First-principles data

compound & symmetry & system & theory & remark & full width at half maximum of the emission band at 300 K for hole capture at charge +1 [eV] \\
\hline
cubic Y2O3 & Ia-3 & interstitial Mg & HSE & further charges may be stable & 0.68 \\